* trigonal Ga₃Al₃N₅P [No. 156], neutral aluminum self-interstitial, 36-site supercell: DFT (r2SCAN) density of electronic states g(E) within roughly 0.4 eV on either side of the Fermi level 0.081 states/eV per atom
* TaWSSe3 [P3m1]: r²SCAN+rVV10 (remark: doubtful) density of electronic states g(E) within roughly 0.4 eV on either side of the Fermi level 0.329 states/eV per atom
* monoclinic ordered Hf₀.₁₂₅Ti₀.₈₇₅Si [No. 6]: DFT (r2SCAN) density of electronic states g(E) within roughly 0.4 eV on either side of the Fermi level 0.361 states/eV per atom
* trigonal MgGeNSb [No. 156], neutral vacancy on the germanium sublattice, 36-site supercell: DFT (PBEsol) (remark: doubtful) density of electronic states g(E) within roughly 0.4 eV on either side of the Fermi level 0.206 states/eV per atom
* TiNbCo4 [F-43m], neutral Ti-on-Co antisite, 24-atom cell: DFT (r2SCAN) density of electronic states g(E) within roughly 0.4 eV on either side of the Fermi level 1.260 states/eV per atom
* rhombohedral RuIr [No. 166]: DFT (r2SCAN) density of electronic states g(E) within roughly 0.4 eV on either side of the Fermi level 0.935 states/eV per atom
* AlB2-type magnesium diboride [No. 191], neutral oxygen interstitial, 24-site supercell: DFT (PBE) density of electronic states g(E) within roughly 0.4 eV on either side of the Fermi level 0.179 states/eV per atom
* CrFeB4 [P-6m2]: DFT (PBE) density of electronic states g(E) within roughly 0.4 eV on either side of the Fermi level 0.465 states/eV per atom
* trigonal MoSi₃C₄ [No. 156], substitutional phosphorus on the carbon site (site 4 of 4), 1 of 16 replaced: rSCAN density of electronic states g(E) within roughly 0.4 eV on either side of the Fermi level 0.251 states/eV per atom
* cubic dititanium carbide (Ti₂C) [No. 227], neutral hydrogen interstitial, 24-site supercell: DFT (PBE) density of electronic states g(E) within roughly 0.4 eV on either side of the Fermi level 0.502 states/eV per atom
* vanadium oxymonochloride (VOCl), substitutional selenium on the chlorine site in a sheet, 25% Se-doped: DFT (r2SCAN) density of electronic states g(E) within roughly 0.4 eV on either side of the Fermi level 0.361 states/eV per atom, spin polarization near E_F 99.99 %, total magnetization of the cell 7 μ_B, maximum local spin moment 1.792 μ_B
* trigonal NbWS₃Se [No. 156], neutral vacancy on the tungsten sublattice, 24-site supercell: GFN1-xTB (tight binding) density of electronic states g(E) within roughly 0.4 eV on either side of the Fermi level 0.799 states/eV per atom
* trigonal Sn₂Mo₂SSe₇ [No. 156], neutral vacancy on the selenium sublattice (site 2 of 7), 36-site supercell: rev-vdW-DF2 density of electronic states g(E) within roughly 0.4 eV on either side of the Fermi level 0.511 states/eV per atom
* monoclinic PtPdSi₂ [No. 11], -3% biaxial strain in the (010) plane, indexed on the ordered cell: DFT (PBE) density of electronic states g(E) within roughly 0.4 eV on either side of the Fermi level 0.229 states/eV per atom
* cubic thorium hexaboride (ThB₆) [No. 221], substitutional hafnium on the thorium site, 1 of 4 replaced: LAK density of electronic states g(E) within roughly 0.4 eV on either side of the Fermi level 0.228 states/eV per atom
* niobium(IV) selenide (NbSe₂), substitutional arsenic on the selenium site in a sheet, 12.5% As-doped, at an in-plane biaxial strain of -0.75%: DFT-LDA density of electronic states g(E) within roughly 0.4 eV on either side of the Fermi level 0.787 states/eV per atom
* orthorhombic Mo₂RuIrO₈ [No. 65], neutral vacancy on the molybdenum sublattice, 24-site supercell: DFT (PBE) (remark: doubtful: the average over energy may be far from the value at the Fermi level itself, and can even change the other way) density of electronic states g(E) within roughly 0.4 eV on either side of the Fermi level 0.525 states/eV per atom
* TiH [Fm-3m]: DFT (PBEsol) density of electronic states g(E) within roughly 0.4 eV on either side of the Fermi level 0.861 states/eV per atom
* fcc gold: DFT (PBEsol) density of electronic states g(E) within roughly 0.4 eV on either side of the Fermi level 0.323 states/eV per atom
* GeSi3C3Sn [P3m1], In substituting for Ge, 1 in 4: DFT (PBEsol) density of electronic states g(E) within roughly 0.4 eV on either side of the Fermi level 0.206 states/eV per atom
* rhombohedral ZnGePAs [No. 160]: DFT-LDA density of electronic states g(E) within roughly 0.4 eV on either side of the Fermi level 0.230 states/eV per atom
* face-centered cubic iridium, neutral carbon interstitial, 27-site supercell: DFT (PBEsol) (remark: doubtful: the average over energy may be far from the value at the Fermi level itself, and can even change the other way) density of electronic states g(E) within roughly 0.4 eV on either side of the Fermi level 0.902 states/eV per atom
* orthorhombic PtGa₄ [No. 68]: DFT (r2SCAN) (remark: doubtful) density of electronic states g(E) within roughly 0.4 eV on either side of the Fermi level 0.370 states/eV per atom
* MgHf2N3I [P4/mmm]: DFT (r2SCAN) density of electronic states g(E) within roughly 0.4 eV on either side of the Fermi level 0.185 states/eV per atom
* HfTi4N5 [R-3m], Pb substituting for Hf, 1 in 4: DFT (r2SCAN) density of electronic states g(E) within roughly 0.4 eV on either side of the Fermi level 0.381 states/eV per atom
* cubic Laves phase YIr₂, substitutional copper on the iridium site, 1 of 16 replaced: DFT-LDA density of electronic states g(E) within roughly 0.4 eV on either side of the Fermi level 0.694 states/eV per atom
* orthorhombic Ti₄CN₃ [No. 65], neutral oxygen interstitial, 32-site supercell: DFT-LDA density of electronic states g(E) within roughly 0.4 eV on either side of the Fermi level 0.342 states/eV per atom
* cubic indium metal (In) [No. 229], substitutional lead, 1 of 32 replaced: revPBE (remark: doubtful: the k-mesh, or the interpolation on it, may be too coarse) density of electronic states g(E) within roughly 0.4 eV on either side of the Fermi level 0.572 states/eV per atom
* trigonal Ti₅ZrN₆ [No. 164], substitutional boron on the nitrogen site (site 3 of 3), 16.7% B-doped: DFT (r2SCAN) density of electronic states g(E) within roughly 0.4 eV on either side of the Fermi level 0.409 states/eV per atom
* ZrSnSe4 [Imma], neutral Zr-on-Sn antisite, 24-atom cell: DFT (PBE) density of electronic states g(E) within roughly 0.4 eV on either side of the Fermi level 0.258 states/eV per atom
* trigonal HfZrTiN₃ [No. 156], substitutional vanadium on the hafnium site, 1 of 4 replaced: DFT (r2SCAN) density of electronic states g(E) within roughly 0.4 eV on either side of the Fermi level 0.387 states/eV per atom
* α-germanium: DFT (r2SCAN) density of electronic states g(E) within roughly 0.4 eV on either side of the Fermi level 0.018 states/eV per atom